a-SiO2 with 4.1 surface OH sites per nm², band of the bend of OH bonded to Si (mixed with the motion of the slab's own bonds; the lower in wavenumber of 2 such; one mode per cell) at the reacting site before the step O-H* + SiH2I2 → O-SiH2I* + HI, 1.5 nm² surface cell by r²SCAN+rVV10 (remark: not checked against measurements; one small patch, and a learned potential made the glass; less sure, as it couples to atoms that were held) => IR intensity per cell with the field normal to the surface 20 km/mol
hydroxylated m-HfO2(-111) (2.3 terminal OH and 2.3 μ-OH per nm²), band of the O-H stretch of OH bonded to Hf (one mode per cell) at the reacting site before the step O-H* + InMe3 → O-InMe2* + CH4, 1.3 nm² surface cell by r²SCAN+rVV10 (remark: not checked against measurements) => IR intensity per cell with the field normal to the surface 13 km/mol
Ge(100)-(2×1) surface made up of H–Ge–Ge–OH dimers with all OH groups on one side of the row, band of the Ge-O stretch of OH bonded to Ge (2 modes per cell) at the reacting site after the step O-H* + Hf(NEtMe)4 → O-Hf(NEtMe)3* + HNEtMe, 1.3 nm² surface cell by rev-vdW-DF2 (remark: not checked against measurements; the product may have lower forms) => IR intensity per cell with the field normal to the surface 22 km/mol
β-Si3N4(0001) surface terminated with 6.0 NH2 and 6.0 NH per nm², band of the N-H stretch of hydrogen-bonded NH2 bonded to Hf and Si (one mode per cell) at the reacting site after the step N-H* + HfBr4 → N-HfBr3* + HBr, 1.5 nm² surface cell by rev-vdW-DF2 (remark: not checked against measurements; the product may have lower forms) => IR intensity per cell with the field normal to the surface 14 km/mol
clean (111) surface of iridium, band of the skeletal bend at N bonded to two C, Hf and Ir (mixed with the skeletal bend at Hf bonded to three Ir and three N; the lower in wavenumber of 2 such; 2 modes per cell) at the reacting site after the step Hf(NMe2)4 → Hf(NMe2)3* + NMe2*, 1.0 nm² surface cell by PBEsol (remark: not checked against measurements; the product may have lower forms) => IR intensity per cell with the field normal to the surface 1.9 km/mol
sphalerite-type ZnS(110) with a 2:1 mix of molecular and dissociated (SH + H) H2S, totaling one molecule per surface Zn, band of the bend of SH bonded to Hf and Zn (the highest in wavenumber of 4 such; one mode per cell) at the reacting site after the step S-H* + HfCl4 → S-HfCl3* + HCl, 1.2 nm² surface cell by r²SCAN+rVV10 (remark: not checked against measurements; the product may have lower forms) => IR intensity per cell with the field normal to the surface 3.1 km/mol
Si0.5Ge0.5(100)-(2×1), with one H on each dimer atom, band of the bend of GeH bonded to Ge and two Si (2 modes per cell) at the reacting site before the step Si-H* + Hf(NMe2)4 → Si-Hf(NMe2)3* + HNMe2, 1.2 nm² cell by r²SCAN+rVV10 (remark: not checked against measurements; one random arrangement of the alloy) => IR intensity per cell with the field normal to the surface 0.3 km/mol
hydroxyl-terminated α-Al2O3(0001) (15.3 μ-OH/nm²), band of the rock of CH3 bonded to Si (mixed with the bend of OH bonded to two Al; the highest in wavenumber of 3 such; 3 modes per cell) at the reacting site before the step O-SiMe3* + ZnEt2 → O-ZnEt* + SiMe3Et (earlier: SiMe3(NMe2) binds at O-H and loses NMe2 as HNMe2), 1.4 nm² surface cell by rev-vdW-DF2 (remark: not checked against measurements) => IR intensity per cell with the field normal to the surface 15 km/mol
clean (2 × 1) Si(001) surface, band of the symmetric Sn-H stretch of SnH3 bonded to Ge (one mode per cell) at the reacting site after the step SnH4(g) → SnH3* + H* (at neighbouring atoms of two dimers in one row (bare Ge and bare Ge)), 2.4 nm² surface cell by PBEsol (remark: not checked against measurements; the product may have lower forms; rough, from few k-points) => IR intensity per cell summed over both in-plane directions 79 km/mol
clean (111) surface of gold, band of the rock of CH3 bonded to N (the 3rd highest in wavenumber of 4 such; one mode per cell) at the reacting site after the step SiMe3(NMe2) → SiMe3* + NMe2*, 1.2 nm² surface cell by rev-vdW-DF2 (remark: not checked against measurements; the real surface's full reconstruction is left out; the product may have lower forms) => IR intensity per cell with the field normal to the surface 0.0 km/mol
bare Al(111), band of the C-H stretch of CH3 bonded to N (mixed with the antisymmetric C-H stretch of CH3 bonded to N; the higher in wavenumber of 2 such; 2 modes per cell) at the reacting site after the step SiMe3(NMe2) → SiMe3* + NMe2*, 1.1 nm² cell by r²SCAN+rVV10 (remark: not checked against measurements; the product may have lower forms) => IR intensity per cell with the field normal to the surface 31 km/mol
clean (111) surface of copper, band of the skeletal bend at CH bonded to two C and Ru (mixed with the antisymmetric Ru-C stretch of CH bonded to two C and Ru; 2 modes per cell) at the reacting site after the step RuCp2 → Ru(C5H5)* + C5H5*, 0.9 nm² surface cell by r²SCAN+rVV10 (remark: not checked against measurements; the product may have lower forms) => IR intensity per cell with the field normal to the surface 0.1 km/mol
half a monolayer of O in threefold-hollow sites on W(110), 2×1, band of the antisymmetric N-C stretch of CH3 bonded to N (mixed with the rock of CH3 bonded to N; one mode per cell) at the reacting site after the step SiMe3(NMe2) → SiMe3* + NMe2*, 1.1 nm² surface cell by rev-vdW-DF2 (remark: not checked against measurements; the product may have lower forms) => IR intensity per cell with the field normal to the surface 0.1 km/mol
TiN(111), with a full layer of O in the places of the next N, and H on one O in three, band of the Mo-Cl stretch of Cl bonded to Mo (mixed with the motion of the slab's own bonds; one mode per cell) at the reacting site after the step O-H* + MoO2Cl2 → O-MoO2Cl* + HCl, 0.9 nm² cell by PBEsol (remark: not checked against measurements; an idealized termination; the product may have lower forms) => IR intensity per cell with the field normal to the surface 31 km/mol
clean (0001) surface of cobalt, band of the C-C stretch of CH bonded to two C (mixed with the bend of CH bonded to two C; bend of CH bonded to two C and two Co; the 3rd highest in wavenumber of 4 such; one mode per cell) at the reacting site after the step aniline → NHPh* + H* (aniline dissociates at a bond to H), 0.8 nm² surface cell by rev-vdW-DF2 (remark: not checked against measurements; the product may have lower forms) => IR intensity per cell with the field normal to the surface 0.0 km/mol
clean (110) surface of tantalum, band of the symmetric Ta-C stretch of CH bonded to two C and two Ta (mixed with the skeletal bend at CH bonded to two C and two Ta; the higher in wavenumber of 2 such; one mode per cell) at the reacting site after the step RuCp2 → Ru(C5H5)* + C5H5*, 1.2 nm² surface cell by rev-vdW-DF2 (remark: not checked against measurements; the product may have lower forms) => IR intensity per cell with the field normal to the surface 0.2 km/mol
Ru(0001), with a quarter layer of O in hcp hollows (2×2), band of the rock of CH3 bonded to N (mixed with the antisymmetric N-C stretch of CH3 bonded to N; the 3rd highest in wavenumber of 3 such; 2 modes per cell) at the reacting site after the step SiMe3(NMe2) → SiMe3* + NMe2*, 1.0 nm² cell by PBEsol (remark: not checked against measurements; the product may have lower forms) => IR intensity per cell with the field normal to the surface 0.5 km/mol